First-principles data

HSE06 on r²SCAN geometries run on SiC (P63mc), interstitial Si at the C core of the basal 30° Shockley partial, 4H polytype, Burgers vector 1/3⟨1-100⟩, line along ⟨11-20⟩, glide plane (0001), core structure: glide set, with its core atoms paired along the line, one defect per 12.3 Å of line (remark: the same calculation in r2SCAN missed its lab check in Si; the core shifts or is rebuilt, so it depends on the defects' spacing) finished: defect–dislocation binding energy at EF = EV + 0.46 eV, positive for attraction = 5.06 eV, defect–dislocation binding energy at EF = EV + 2.39 eV, positive for attraction = 6.93 eV
HSE06 on r²SCAN geometries run on cubic silicon (Si) (Fd-3m, no. 227), interstitial N at the perfect screw dislocation, Burgers vector 1/2⟨110⟩, line along ⟨110⟩, core structure: glide set, reconstructed with a double period, one defect per 15.4 Å of line (remark: the same calculation in r2SCAN missed its lab check) finished: defect–dislocation interaction energy at defect charge q = 0, with attraction counted as positive = 1.95 eV, defect–dislocation interaction energy at defect charge q = +1, with attraction counted as positive = 1.78 eV, defect–dislocation interaction energy at defect charge q = -1, with attraction counted as positive = 2.05 eV
RPBE on PBEsol geometries run on cubic tungsten (W) (Im-3m, no. 229), Co solute substituting for W at the 71° mixed dislocation with Burgers vector 1/2⟨111⟩, dislocation with b = 1/2⟨111⟩ lying along ⟨111⟩ in the (110) slip plane, defect–image distance 8.2 Å along the line (remark: the same calculation in r2SCAN missed its lab check) finished: defect–dislocation binding energy, positive for attraction = 1.34 eV
HSE06 on r²SCAN geometries run on cubic gallium arsenide (GaAs) (F-43m, no. 216), substitutional O on the As site at the As-core 30° Shockley partial, Burgers vector 1/6⟨112⟩, line along ⟨110⟩, glide plane (111), core structure: glide set, with its core atoms paired along the line, one defect per 16.0 Å of line (remark: the same calculation in r2SCAN missed its lab check in Si; includes the potential of a charged line, which depends on the cell) finished: defect–dislocation binding energy at EF = EV + 0.12 eV, positive for attraction = 0.58 eV, defect–dislocation binding energy at EF = EV + 0.93 eV, positive for attraction = 2.20 eV
r²SCAN on PBEsol geometries run on cubic copper (Cu) (Fm-3m, no. 225), substitutional Os on the Cu site at the 1/2⟨110⟩ edge dislocation, dislocation with b = 1/2⟨110⟩ lying along ⟨112⟩ in the (111) slip plane, defect–image distance 8.7 Å along the line (remark: this method missed its lab check) finished: defect–dislocation binding energy, positive for attraction = 0.05 eV
dielectric-dependent r²SCAN hybrid on r²SCAN geometries run on hexagonal gallium nitride (GaN) (P6_3mc, no. 186), substitutional Se on the N site at a perfect basal ⟨a⟩ screw dislocation, Burgers vector 1/3⟨11-20⟩, line along ⟨11-20⟩, core structure: shuffle set, in the middle of a six-membered ring, one defect per 12.7 Å of line (remark: the same calculation in r2SCAN missed its lab check in Si) finished: defect–dislocation interaction energy at defect charge q = +1, with attraction counted as positive = 1.20 eV
r2SCAN meta-GGA run on cubic indium phosphide (InP) (F-43m, no. 216), P-site As at the 90° In-core Shockley partial, Burgers vector 1/6⟨112⟩, line along ⟨110⟩, glide plane (111), core structure: glide set, with the double-period reconstruction, one defect per 16.7 Å of line (remark: this method missed its lab check in Si) finished: defect–dislocation interaction energy at defect charge q = 0, with attraction counted as positive = 0.17 eV
GGA-PBEsol run on hexagonal ruthenium (Ru) (P6_3/mmc, no. 194), Rh at an Ru lattice site, (0001)⟨11-20⟩ edge dislocation,, b = 1/3⟨11-20⟩, line direction ⟨1-100⟩, slip plane (0001), one defect per 9.3 Å of dislocation line (remark: the same calculation in r2SCAN missed its lab check in other metals) finished: defect–dislocation binding energy, positive for attraction = 0.24 eV
r2SCAN meta-GGA run on cubic germanium (Ge) (Fd-3m, no. 227), substitutional P on the Ge site at the 90° Shockley partial dislocation, Burgers vector 1/6⟨112⟩, line along ⟨110⟩, glide plane (111), core structure: glide set, with the double-period reconstruction, one defect per 16.1 Å of line (remark: this method missed its lab check in Si) finished: defect–dislocation interaction energy at defect charge q = +1, with attraction counted as positive = 0.38 eV
GGA-PBEsol run on cubic iridium (Ir) (Fm-3m, no. 225), substitutional Mo on the Ir site at the 1/2⟨110⟩ 60° dislocation, dislocation with b = 1/2⟨110⟩ lying along ⟨110⟩ in the (111) slip plane, defect–image distance 8.1 Å along the line (remark: the same calculation in r2SCAN missed its lab check in other metals) finished: defect–dislocation binding energy, positive for attraction = 0.26 eV
RPBE on PBEsol geometries run on cubic rhodium (Rh) (Fm-3m, no. 225), 1/2⟨110⟩ edge dislocation with an Rh interstitial, dislocation with b = 1/2⟨110⟩ lying along ⟨112⟩ in the (111) slip plane, defect–image distance 9.3 Å along the line (remark: the same calculation in r2SCAN missed its lab check in other metals; may not be converged with the cell's size) finished: defect–dislocation binding energy, positive for attraction = 3.77 eV
RPBE on PBEsol geometries run on Mo (Im-3m), S on Mo's site at the 1/2⟨111⟩ 71° mixed dislocation, Burgers vector 1/2⟨111⟩, line along ⟨111⟩, glide plane (110), one defect per 8.1 Å of line (remark: the same calculation in r2SCAN missed its lab check in other metals) finished: defect–dislocation binding energy, positive for attraction = 1.81 eV